With r²SCAN+rVV10, we obtain for the GeO₂ (0001) (quartz type)/Os (0001) interface (remark: this method failed a lab check: a work of adhesion's change between two substrates) a work of separation of 0.42 J/m², a work of adhesion (at most twice the metal's surface energy) of 0.42 J/m² and a contact angle of 152 degrees.
With r²SCAN+rVV10 with HSE06 band edges, we obtain for WO₃ (001) [P4/nmm] deposited on SrZnF₄ (001) [I4₁/a] a valence offset (film less substrate) of 1.54 eV and a conduction offset (film less substrate) of -4.45 eV.
Calculations on the AlGaN (Al content 25%)/In₀.₂₅Al₀.₃₁₂₅Ga₀.₄₃₇₅N interface, pseudomorphic on GaN(0001) with HSE06 with spin–orbit coupling (remark: this method failed a lab check: barrier for holes) yield a hole barrier from the first layer into the second of -0.171 eV.
Calculations on TaPd₃/CdZnTe₂ (110) with r²SCAN with HSE06 band edges (remark: this method failed its lab check) yield an electron barrier of 0.71 eV and a hole barrier of 0.77 eV.